Ti(OiPr)4 adsorbed on a free monolayer of h-BN, not dissociated, surface concentration 0.74E14 cm-2 by r2SCAN+rVV10 (remark: not checked against measurements) → adsorption energy (negative if bound) -0.89 eV
F_i in a supercell of a-SiO2 between TiN(001) electrode slabs with an added 1.7 O per nm², N = 8.6×10¹³ cm⁻², 2.0 Å from the electrode's outermost plane at interface 1 by LAK (remark: one site in one model) → number of Bader electrons that the electrode gains from the defect -0.73, Bader charge of the F atom -0.85 e
reaction Ru(tmm)(CO)* → Ru(CO)* + tmm* on Ru/Si-terminated CsCl-type RuSi(110), tmm: trimethylenemethane by harmonic transition-state theory on r2SCAN+rVV10//rev-vdW-DF2 (remark: the same calculation in rev-vdW-DF2 missed its lab check on barriers; the barrier may be too low, as DFT didn't follow the whole path; DFT didn't follow the whole path) → log10 of the forward rate constant in s⁻¹ (200 °C) -7.2, log10 of the forward rate constant in s⁻¹ (300 °C) -3.6, log10 of the forward rate constant in s⁻¹ (400 °C) -1.1, log10 of the backward rate constant in s⁻¹ (300 °C, per site at unit coverages) 4.8
HfZrO4 in Pc, Pt on Hf's site, net spin 1 μB at charge -3 and 0 μB at charge -4 by HISS (remark: it has rearranged away from the named sites; one charge is never the lowest (negative U); one vibration describes it poorly; the host also self-traps holes; such barriers missed their lab check, and real ones can be far lower) → Marcus capture barrier (hole capture at charge -4) 1.27 eV
CO2 adsorbed on Si-terminated Mo5Si3(110) by rev-vdW-DF2 (remark: this method missed its lab check) → adsorption energy (negative if bound) -0.62 eV, formation energy (against H2O(g), CH4(g) and H2(g)) 1.36 eV
Ge_W in free-standing monolayer 2H-WS2 by hybrid DFT (HSE06) (remark: the spin is unsure; such sites, shapes and spins missed their lab check) → net spin moment (charge +1) 3 μB, net spin moment (charge 0) 2 μB
gas-phase reaction WO2Cl2 + HF → WO2FCl + HCl by transition-state theory on ωB97M-V//PBE0-D3(BJ) (remark: not checked against measurements; the barrier from the reactants' complex may be much higher) → log10 of the rate per molecule in s⁻¹ under 100 Pa of the co-reactant (200 °C) -1.9, log10 of the rate per molecule in s⁻¹ under 100 Pa of the co-reactant (300 °C) -1.1, log10 of the rate per molecule in s⁻¹ under 100 Pa of the co-reactant (400 °C) -0.5
reaction Ti(CH3)* + H* → Ti* + CH4* on Al-terminated γ-TiAl(110) by r2SCAN+rVV10//rev-vdW-DF2 (remark: the same calculation in rev-vdW-DF2 missed its lab check; the energy of spin polarization is rev-vdW-DF2's; the saddle is only one stage's, and another may be higher; DFT didn't follow the whole path; the slab's lower magnetic state isn't used) → activation barrier from the separately adsorbed reactants 0.93 eV
tetragonal (P42/nmc) ZrO2 with In on 6.25% of the cation sites and compensating vacancies on 1.56% of the O sites, stress-free, one quasi-random Zr30In2O63 cell by r2SCAN+rVV10 → mean Bader charge of In 2.01 e, mean Bader charge of Zr 2.69 e, mean Bader charge of O -1.35 e
underdense amorphous InGaZnO4 of density 5.53 g/cm³, O atom (bonded to 2 Ga and 1 Zn; 2.94 Å from the defect) at interstitial H (charge -1; as a hydroxyl; nearest metals Zn at 2.4 Å, Zn at 2.4 Å, Ga at 2.5 Å, In at 2.9 Å and Ga at 2.9 Å) by HSE06 on r2SCAN geometries (remark: such values missed their lab check; a learned potential made the glass; metals trap two of the electrons, and in HSE06 such forms are almost never as stable as charge +1; includes a lasting rearrangement of the glass) → quadrupole coupling C_Q of ¹⁷O 4.50 MHz
pristine Mo(110), surface Mo atom (bonded to 10 Mo, and to Cl and Si of the adsorbate; 0.2 Å above the adsorbate-free surface's top heavy atom; one of 2 alike) beside reacted SiCl4 (split into ClSi (on Mo) and 3 × Cl (on Mo)), adsorbed at a surface density of 0.89 × 10¹⁴ per cm² by r2SCAN on r2SCAN+rVV10 geometries (remark: other products may be lower) → Bader charge of Mo (ground state) 0.25 e, Bader charge of Mo (with the core hole, counting its charge) -0.19 e
polar orthorhombic (Pca21) Hf0.5Zr0.5O2, (001) film at +1% biaxial strain, one quasi-random Hf16Zr16O64 cell by r2SCAN+rVV10 (remark: not checked against measurements) → mean static permittivity (at fixed strain) 23.9, static permittivity normal to the film (at fixed strain) 24.6, mean optical permittivity 4.90, static permittivity along the long axis a (at fixed strain) 20.7, static permittivity along b (at fixed strain) 26.5, static permittivity along the polar axis c (at fixed strain) 24.6
gaseous GeF4(OH2), name: aquatetrafluorogermanium by B2GP-PLYP-D3(BJ)//ωB97X-D3(BJ) (remark: not checked against measurements; DFT may falsely share the charge between the ion's pieces) → adiabatic ionization energy (the cation is in loosely held pieces) 11.86 eV
a-In–Ga–Zn–O with cation ratio In:Ga:Zn = 5:1:6, Ga atom (bonded to 4 O; 3.01 Å from the defect) at interstitial H (charge -1; as H on metal; nearest metals Zn at 1.7 Å, Zn at 1.8 Å, In at 2.6 Å, In at 2.9 Å and Ga at 3.0 Å) by DFT (r2SCAN) (remark: not checked against measurements; a learned potential made the glass; usually not the lowest form at this charge; without the cell's charged background, about 0.2 eV higher per unit of positive charge; with the core hole its sign may differ) → initial-state Ga 1s binding-energy shift (relative to its element's mean in the defect-free film) 0.20 eV, initial-state Ga 1s binding-energy shift (relative to the same atom without the defect) 0.01 eV
gas-phase reaction Ti(CH2SiMe3)(NMe2)3 → Ti(NMe2)3 + CH2SiMe3 by ωB97M-V//PBE0-D3(BJ) (remark: unsure, as CCSD(T) disagrees) → bond dissociation enthalpy at 298 K 273.9 kJ/mol, Gibbs energy of reaction at 298 K and 1 bar 211 kJ/mol, Gibbs energy of reaction at 500 K and 1 bar 167 kJ/mol, Gibbs energy of reaction at 700 K and 1 bar 124 kJ/mol
an adlayer of ScCp on Sc/Si-terminated ScSi(010) (axes c < a < b), 1.6 nm² cell by rev-vdW-DF2 (remark: the program warned about an electronic state) → work function (5.0 per nm²) 2.83 eV, mean Bader charge per adsorbate (5.0 per nm²) -0.05 e
bare W(110), (1,3-cyclohexadiene)(p-cymene)ruthenium adsorbed, 1.13 nm² cell, gas at 10 Pa by transition-state theory on optB88-vdW//r2SCAN+rVV10 (remark: not checked against measurements; crowded by its periodic images; the adsorbed molecule has a nearly broken bond) → log10 of the equilibrium fractional coverage by the intact molecule, ignoring reactions (250 °C) 0.0
aqueous half-reaction [VF3(H2O)3] + e⁻ ⇌ [VF3(H2O)3]⁻ by r2SCAN-D4/SMD//B3LYP-D4 with 12 explicit outer waters (remark: the method's mean absolute error on like measurements is 0.30 V) → standard reduction potential vs SHE -0.87 V
Σ3 (441)/(225)[1-10] asymmetric tilt GB in NiAl with the CsCl structure by PBEsol + Landauer transport (remark: the same calculation in r2SCAN missed its lab check on pure metals' clean boundaries; a lower structure may exist) → specific resistance 0.700 fΩ m², mean electron reflection probability (incident from the (441) grain) 42.4 %, mean electron reflection probability (incident from the (225) grain) 41.8 %, Landauer conductance per area 0.6018 ×10¹⁵ S/m²
hydroxylated (101) surface of α-cristobalite SiO2, 4.9 OH nm⁻², all single silanols, reaction O-Hf(MeCp)2(OMe)* + H2O → O-Hf(MeCp)(OH)(OMe)* + MeCpH (co-reactant's ligand exchange; following O-H* + Hf(MeCp)2Me(OMe) → O-Hf(MeCp)2(OMe)* + CH4; the grafted Hf is bonded to one O of the surface), in-plane supercell area 1.63 nm² by RPBE//r2SCAN+rVV10 (remark: not checked against measurements) → adsorption energy before reaction (negative if bound) -0.36 eV, reaction energy (from the separated reactants to the separated products) -0.75 eV, reaction energy (from the separated reactants to the separated products, at the best site found) -1.08 eV, reaction energy (from the separated reactants to the adsorbed products, before desorption) -0.56 eV, desorption energy of the gaseous product -0.19 eV
dissociative (e,2e) reaction of gas-phase ScHCl2 leading to neutral ScCl2 and the H⁺ ion by ωB97M-V//ωB97X-D3(BJ) (remark: not checked against measurements; unsure, as CCSD(T) disagrees) → thermochemical threshold energy at 0 K 16.42 eV
4H-SiC, point defect Co_Si, 4H phase, h site of the Si sublattice, -2 charge state, spin moment 3 μB by hybrid DFT (HSE06) (remark: from a small supercell, whose images affect the defect strongly) → distance from Co to C (the 3 nearest C) 2.00 Å, stretching force constant between Co and C (the 3 nearest C) 7.9 eV/Å², distance from Co to C (the 4th nearest C) 2.02 Å, stretching force constant between Co and C (the 4th nearest C) 7.5 eV/Å²
antipolar ZrO2 (orthorhombic, Pbca, No. 61) with cation-site occupancies of 6.25% Al and 3.12% Ce and a compensating O-site vacancy fraction of 1.56%, no applied stress, one SQS realization with cell contents Zr29Al2CeO63 by DFT-PBEsol (remark: not checked against measurements) → calculated band gap (counting any defect levels) 1.99 eV
gas-phase dissociation ZrF4(OMe2) → ZrF4 + Me2O by B2GP-PLYP-D3(BJ)//ωB97X-D3(BJ) (remark: not checked against measurements) → bond dissociation energy at 0 K 0.93 eV